Relaxed structures from a DFT study of these cases:
- WF6 adsorbed on a full inhibitor layer of aniline (bound by aniline → C6H6N* + ½ H2; 2.7 per nm²) on bare W(110)
- the reaction WF6 → WF5* + F* at a full inhibitor layer of aniline (bound by aniline → C6H6N* + ½ H2; 2.7 per nm²) on bare W(110)
- the reaction [C6H6N]* + WF6 → F* + [C6H6N]WF5* at a full inhibitor layer of aniline (bound by aniline → C6H6N* + ½ H2; 2.7 per nm²) on bare W(110)
- WF6 adsorbed on a full inhibitor layer of aniline (bound by aniline → C6H6N* + ½ H2; 2.7 per nm²), less one molecule per cell, on bare W(110)
- the reaction WF6 → WF5* + F* at a full inhibitor layer of aniline (bound by aniline → C6H6N* + ½ H2; 2.7 per nm²), less one molecule per cell, on bare W(110)

They can include metastable forms and reference structures, such as a clean host or a free molecule. Learned potentials proposed many of the starting structures, and made any amorphous part.

A slab (C24H24N4W84), relaxed in r2SCAN+rVV10 with the first 42 atoms held:
136
Lattice="12.9382 0 0 -5.9863 11.47 0 0 0 25" pbc="T T F"
W 3.862 0.273 6
W 11.586 0.819 6
W 6.373 1.365 6
W 1.159 1.912 6
W 8.883 2.458 6
W 3.669 3.004 6
W -1.545 3.55 6
W 6.179 4.096 6
W 0.965 4.643 6
W 8.69 5.189 6
W 3.476 5.735 6
W -1.738 6.281 6
W 5.986 6.827 6
W 0.772 7.374 6
W 8.497 7.92 6
W 3.283 8.466 6
W -1.931 9.012 6
W 5.793 9.558 6
W 0.579 10.104 6
W -4.635 10.651 6
W 3.09 11.197 6
W 0 0 8.235
W 7.724 0.546 8.235
W 2.51 1.092 8.235
W 10.235 1.639 8.235
W 5.021 2.185 8.235
W -0.193 2.731 8.235
W 7.531 3.277 8.235
W 2.317 3.823 8.235
W 10.042 4.37 8.235
W 4.828 4.916 8.235
W -0.386 5.462 8.235
W 7.338 6.008 8.235
W 2.124 6.554 8.235
W -3.09 7.101 8.235
W 4.635 7.647 8.235
W -0.579 8.193 8.235
W 7.145 8.739 8.235
W 1.931 9.285 8.235
W -3.283 9.832 8.235
W 4.441 10.378 8.235
W -0.772 10.924 8.235
W 3.871 0.271 10.445
W 0.76 7.403 10.432
W 3.288 8.452 10.444
W 0.59 10.108 10.431
W 3.114 11.17 10.418
W 11.592 0.839 10.46
W 6.351 1.363 10.464
W 1.154 1.914 10.527
W 8.889 2.464 10.48
W 3.637 3.012 10.481
W -1.55 3.552 10.452
W 6.199 4.077 10.461
W 0.964 4.646 10.494
W 8.695 5.185 10.48
W 3.461 5.743 10.485
W -1.754 6.291 10.479
W 5.996 6.819 10.463
W 8.493 7.92 10.495
W -1.935 9.022 10.486
W 5.809 9.554 10.517
W -4.629 10.653 10.507
W 7.853 0.531 12.587
W 10.258 1.714 12.604
W 4.845 4.866 12.634
W -0.388 5.516 12.554
W -0.603 8.243 12.63
W -3.283 9.799 12.645
W 4.406 10.416 12.58
W 2.63 1.065 12.699
W 5.032 2.156 12.653
W -0.179 2.771 12.685
W 7.511 3.278 12.714
W 9.989 4.367 12.675
W 7.298 5.996 12.656
W 2.069 6.566 12.658
W -3.034 7.108 12.724
W 4.621 7.63 12.715
W 7.098 8.734 12.706
W 1.924 9.242 12.671
W -0.687 10.934 12.705
W 12.788 0.011 12.829
W 2.276 3.902 12.857
N 6.289 2.153 14.364
N 2.673 5.566 14.412
N 0.998 3.127 14.463
N 9.944 5.701 14.464
C 6.628 0.754 14.55
C 4.047 5.987 14.582
C -5.105 10.387 14.629
C -3.752 11.052 14.586
C 8.045 0.48 14.745
C 1.004 1.727 14.693
C 2.467 10.54 14.666
C 2.282 1.044 14.816
C 4.996 4.914 14.819
C 5.81 7.698 14.822
C 1.515 9.465 14.848
C 0.089 9.817 14.759
C -0.371 11.202 14.846
C 6.411 5.274 14.854
H 9.038 5.469 14.857
C 6.836 6.643 14.879
C 4.4 7.367 14.879
C -0.232 1.078 15.017
H 7.877 9.357 14.992
H 3.492 10.348 15.011
H -0.709 7.014 15.053
H -2.97 10.504 15.121
C 6.669 11.139 15.076
H 6.038 2.639 15.226
H 0.594 3.681 15.216
H -0.597 9.088 15.196
H 8.653 1.192 15.296
H 11.857 1.683 15.317
H 7.081 4.548 15.308
H 2.135 5.503 15.275
H 6.059 8.625 15.325
H 4.638 4.055 15.38
C -2.03 5.377 15.448
H 7.743 6.878 15.428
H 3.701 8.013 15.396
H 2.993 1.455 15.528
H 1.782 8.624 15.481
H 5.826 10.639 15.534
H -1.23 11.46 15.458
C -0.863 6.122 15.648
H 9.781 3.684 16.138
C 10.681 4.274 16.291
C 0.05 5.765 16.642
H 0.919 6.394 16.808
C -1.345 3.92 17.27
C -0.173 4.659 17.45
H -1.541 3.056 17.895
H 0.535 4.387 18.223

A slab (C24F6H24N4W85, net moment 0.7 μB), relaxed in r2SCAN+rVV10 with the first 42 atoms held:
143
Lattice="12.9382 0 0 -5.9863 11.47 0 0 0 27.5" pbc="T T F"
W 3.862 0.273 6
W 11.586 0.819 6
W 6.373 1.365 6
W 1.159 1.912 6
W 8.883 2.458 6
W 3.669 3.004 6
W -1.545 3.55 6
W 6.179 4.096 6
W 0.965 4.643 6
W 8.69 5.189 6
W 3.476 5.735 6
W -1.738 6.281 6
W 5.986 6.827 6
W 0.772 7.374 6
W 8.497 7.92 6
W 3.283 8.466 6
W -1.931 9.012 6
W 5.793 9.558 6
W 0.579 10.104 6
W -4.635 10.651 6
W 3.09 11.197 6
W 0 0 8.235
W 7.724 0.546 8.235
W 2.51 1.092 8.235
W 10.235 1.639 8.235
W 5.021 2.185 8.235
W -0.193 2.731 8.235
W 7.531 3.277 8.235
W 2.317 3.823 8.235
W 10.042 4.37 8.235
W 4.828 4.916 8.235
W -0.386 5.462 8.235
W 7.338 6.008 8.235
W 2.124 6.554 8.235
W -3.09 7.101 8.235
W 4.635 7.647 8.235
W -0.579 8.193 8.235
W 7.145 8.739 8.235
W 1.931 9.285 8.235
W -3.283 9.832 8.235
W 4.441 10.378 8.235
W -0.772 10.924 8.235
W 3.864 0.265 10.441
W 6.207 4.094 10.426
W 0.766 7.4 10.434
W 3.284 8.458 10.445
W 0.578 10.113 10.439
W 11.585 0.834 10.455
W 6.358 1.349 10.455
W 1.159 1.909 10.537
W 8.889 2.458 10.483
W 3.669 2.998 10.514
W -1.546 3.544 10.464
W 0.976 4.639 10.488
W 8.71 5.205 10.467
W 3.465 5.744 10.488
W -1.752 6.272 10.476
W 5.993 6.833 10.461
W 8.494 7.918 10.486
W -1.939 9.012 10.475
W 5.801 9.562 10.518
W -4.629 10.65 10.499
W 3.097 11.185 10.456
W 7.481 3.312 12.55
W 10.204 1.676 12.619
W 5.044 2.155 12.63
W 4.894 4.854 12.648
W -0.378 5.495 12.572
W 7.302 6.039 12.642
W 2.087 6.557 12.649
W -0.607 8.181 12.604
W -3.289 9.786 12.636
W 4.381 10.445 12.616
W 7.754 0.587 12.716
W 2.622 1.035 12.733
W -0.119 2.755 12.666
W 10.045 4.389 12.728
W -3.032 7.094 12.722
W 4.625 7.638 12.709
W 7.075 8.755 12.706
W 1.917 9.265 12.672
W -0.731 10.917 12.685
W 12.783 0.019 12.82
W 2.304 3.887 12.876
F 10.124 2.878 14.355
N 2.656 5.563 14.407
N 1.017 3.119 14.469
N 9.916 5.745 14.476
C 0.185 9.466 14.517
C 4.035 5.968 14.573
C -5.181 10.389 14.618
C -3.819 11.024 14.587
C 0.989 1.718 14.681
C 2.397 10.537 14.692
C 2.249 1.007 14.845
C 4.958 4.87 14.802
C 6.377 5.19 14.757
H 8.981 5.579 14.828
H -0.395 6.446 14.796
C 5.836 7.626 14.823
H -0.42 8.589 14.828
C 1.62 9.314 14.803
C 7.754 0.385 14.903
C 6.845 6.551 14.852
C 4.423 7.333 14.878
C -0.488 10.734 14.85
C 6.323 0.428 14.993
C -0.273 1.096 14.978
H 7.788 9.353 14.964
H 3.436 10.487 15.043
H 4.744 1.646 15.133
H -3.069 10.448 15.133
C 6.608 11.158 15.06
H 0.593 3.674 15.212
H 7.025 4.409 15.151
H 11.824 1.715 15.276
H 2.135 5.468 15.275
H 6.104 8.536 15.346
H 8.312 1.152 15.425
H 4.608 4.032 15.387
H 3.75 7.993 15.408
N 5.711 1.593 15.483
H 7.713 6.744 15.477
H 1.935 8.515 15.463
H -1.362 10.703 15.488
H 5.751 10.672 15.505
H 2.898 1.382 15.632
C -2.163 5.463 15.565
C -0.813 5.821 15.597
H 9.205 4.458 16.645
C 10.249 4.759 16.658
C -0.025 5.5 16.704
H 0.997 5.86 16.763
F 4.074 2.863 17.128
F 6.608 3.704 17.273
W 5.766 2.046 17.458
F 7.482 1.297 17.679
C -1.894 4.42 17.74
F 4.949 0.396 17.778
C -0.552 4.79 17.775
H 10.606 3.871 18.565
H 0.066 4.552 18.63
F 5.567 2.338 19.314

A slab (C18F6H18N3W85), relaxed in r2SCAN+rVV10 with the first 42 atoms held:
130
Lattice="12.9382 0 0 -5.9863 11.47 0 0 0 25" pbc="T T F"
W 3.862 0.273 6
W 11.586 0.819 6
W 6.373 1.365 6
W 1.159 1.912 6
W 8.883 2.458 6
W 3.669 3.004 6
W -1.545 3.55 6
W 6.179 4.096 6
W 0.965 4.643 6
W 8.69 5.189 6
W 3.476 5.735 6
W -1.738 6.281 6
W 5.986 6.827 6
W 0.772 7.374 6
W 8.497 7.92 6
W 3.283 8.466 6
W -1.931 9.012 6
W 5.793 9.558 6
W 0.579 10.104 6
W -4.635 10.651 6
W 3.09 11.197 6
W 0 0 8.235
W 7.724 0.546 8.235
W 2.51 1.092 8.235
W 10.235 1.639 8.235
W 5.021 2.185 8.235
W -0.193 2.731 8.235
W 7.531 3.277 8.235
W 2.317 3.823 8.235
W 10.042 4.37 8.235
W 4.828 4.916 8.235
W -0.386 5.462 8.235
W 7.338 6.008 8.235
W 2.124 6.554 8.235
W -3.09 7.101 8.235
W 4.635 7.647 8.235
W -0.579 8.193 8.235
W 7.145 8.739 8.235
W 1.931 9.285 8.235
W -3.283 9.832 8.235
W 4.441 10.378 8.235
W -0.772 10.924 8.235
W 3.876 0.272 10.439
W 3.283 8.451 10.438
W 0.589 10.104 10.43
W 3.112 11.166 10.423
W 11.591 0.839 10.454
W 6.358 1.361 10.465
W 1.156 1.92 10.521
W 8.893 2.471 10.482
W 3.643 3.01 10.476
W -1.535 3.578 10.469
W 6.204 4.078 10.464
W 0.963 4.645 10.503
W 8.702 5.194 10.48
W 3.462 5.742 10.476
W -1.762 6.278 10.473
W 5.996 6.818 10.459
W 0.746 7.381 10.454
W 8.486 7.91 10.486
W -1.936 9.014 10.483
W 5.805 9.549 10.511
W -4.626 10.654 10.496
W 7.85 0.517 12.6
W 10.275 1.668 12.563
W 4.854 4.859 12.63
W 2.102 6.568 12.624
W -0.606 8.24 12.601
W -3.298 9.855 12.613
W 4.402 10.397 12.583
W 2.63 1.081 12.699
W 5.025 2.156 12.656
W -0.165 2.741 12.674
W 7.502 3.262 12.679
W -0.435 5.499 12.709
W 7.32 5.99 12.679
W 4.635 7.623 12.71
W 7.091 8.74 12.68
W 1.921 9.235 12.672
W -0.689 10.923 12.701
W 12.791 0.005 12.812
W 2.284 3.893 12.841
W 10.04 4.391 12.76
W -3.128 7.121 12.756
N 6.268 2.117 14.355
N 2.674 5.565 14.386
C 6.604 0.716 14.547
N 0.989 3.118 14.455
C 4.047 5.974 14.579
C -5.088 10.375 14.619
C -3.746 11.054 14.583
C 0.998 1.724 14.686
F -0.033 5.647 14.726
C 2.443 10.512 14.713
C 8.022 0.45 14.763
C 2.275 1.044 14.814
F 9.741 3.968 14.764
C 4.997 4.897 14.812
F -3.138 7.564 14.777
C 5.818 7.669 14.838
C 0.064 9.779 14.766
C -0.393 11.162 14.846
C 6.411 5.255 14.875
C 6.832 6.611 14.902
C 4.409 7.348 14.881
C 1.491 9.441 14.856
C -0.242 1.064 14.989
H 7.902 9.348 14.991
C 6.674 11.121 15.048
H 3.461 10.318 15.068
H -2.962 10.506 15.112
H 6.098 2.628 15.221
H 0.52 3.676 15.17
H 2.095 5.565 15.225
W -2.089 5.747 15.161
H -0.607 9.027 15.19
H 8.614 1.168 15.322
H 11.853 1.662 15.322
H 7.11 4.538 15.299
H 6.074 8.599 15.328
H 4.628 4.034 15.359
H 7.765 6.826 15.407
H 3.707 8.001 15.382
H 2.984 1.465 15.521
H 1.748 8.571 15.451
H 5.839 10.614 15.512
H -1.252 11.422 15.455
F -1.319 4.364 16.217
F -1.231 7.109 16.176
F 9.375 5.775 16.334

A slab (C18F6H18N3W85), relaxed in r2SCAN+rVV10 with the first 42 atoms held:
130
Lattice="12.9382 0 0 -5.9863 11.47 0 0 0 25" pbc="T T F"
W 3.862 0.273 6
W 11.586 0.819 6
W 6.373 1.365 6
W 1.159 1.912 6
W 8.883 2.458 6
W 3.669 3.004 6
W -1.545 3.55 6
W 6.179 4.096 6
W 0.965 4.643 6
W 8.69 5.189 6
W 3.476 5.735 6
W -1.738 6.281 6
W 5.986 6.827 6
W 0.772 7.374 6
W 8.497 7.92 6
W 3.283 8.466 6
W -1.931 9.012 6
W 5.793 9.558 6
W 0.579 10.104 6
W -4.635 10.651 6
W 3.09 11.197 6
W 0 0 8.235
W 7.724 0.546 8.235
W 2.51 1.092 8.235
W 10.235 1.639 8.235
W 5.021 2.185 8.235
W -0.193 2.731 8.235
W 7.531 3.277 8.235
W 2.317 3.823 8.235
W 10.042 4.37 8.235
W 4.828 4.916 8.235
W -0.386 5.462 8.235
W 7.338 6.008 8.235
W 2.124 6.554 8.235
W -3.09 7.101 8.235
W 4.635 7.647 8.235
W -0.579 8.193 8.235
W 7.145 8.739 8.235
W 1.931 9.285 8.235
W -3.283 9.832 8.235
W 4.441 10.378 8.235
W -0.772 10.924 8.235
W 3.872 0.269 10.432
W 11.591 0.832 10.448
W 3.284 8.454 10.437
W 0.587 10.103 10.43
W 3.121 11.174 10.421
W 6.355 1.358 10.456
W 1.155 1.92 10.52
W 8.891 2.458 10.485
W 3.644 3.01 10.472
W -1.542 3.567 10.495
W 6.203 4.082 10.462
W 0.967 4.652 10.498
W 8.699 5.193 10.481
W 3.462 5.746 10.474
W -1.761 6.279 10.478
W 5.997 6.822 10.458
W 0.744 7.38 10.459
W 8.485 7.912 10.487
W -1.937 9.009 10.489
W 5.806 9.553 10.51
W -4.625 10.652 10.492
W 7.846 0.521 12.587
W 10.232 1.672 12.638
W 5.019 2.155 12.643
W 4.854 4.87 12.628
W 2.104 6.58 12.619
W -0.616 8.238 12.618
W -3.301 9.851 12.615
W 4.401 10.427 12.581
W 2.633 1.074 12.69
W -0.11 2.737 12.659
W 7.469 3.271 12.672
W 10.029 4.401 12.712
W -0.434 5.488 12.74
W 7.321 5.988 12.682
W 4.64 7.626 12.708
W 7.089 8.744 12.677
W 1.915 9.239 12.664
W -0.691 10.922 12.694
W 2.31 3.895 12.822
W -3.128 7.102 12.766
W 6.808 11.468 12.805
N 6.261 2.143 14.347
F 10.018 2.889 14.328
N 1.047 3.133 14.448
N 2.706 5.569 14.365
C 6.597 0.743 14.54
C 4.072 5.987 14.566
C -5.075 10.393 14.631
C -3.73 11.06 14.582
C 8.012 0.474 14.746
C 1.041 1.743 14.684
C 2.432 10.536 14.7
C 2.305 1.049 14.813
C 5.018 4.911 14.815
F 0.117 5.699 14.773
F -3.189 7.475 14.824
C 5.836 7.681 14.828
C 1.48 9.465 14.848
C 0.053 9.812 14.769
C -0.397 11.193 14.842
C 6.424 5.265 14.912
C 6.843 6.617 14.917
C 4.424 7.363 14.872
C -0.214 1.098 14.956
H 7.906 9.369 15.008
H 3.453 10.345 15.05
C 6.694 11.154 15.042
H 0.553 3.691 15.144
W -1.926 5.826 15.053
H -2.943 10.505 15.102
H 6.073 2.651 15.211
H 2.131 5.539 15.205
H -0.618 9.068 15.199
H 8.618 1.199 15.279
H 11.883 1.705 15.275
H 4.635 4.044 15.345
H 7.122 4.549 15.332
H 6.092 8.615 15.314
H 7.789 6.838 15.39
H 3.723 8.009 15.385
H 1.738 8.599 15.446
H -1.266 11.457 15.433
H 3.035 1.473 15.496
H 5.85 10.659 15.503
F 9.391 5.249 15.839
F -1.343 4.257 15.949
F -1.162 7.279 16.039
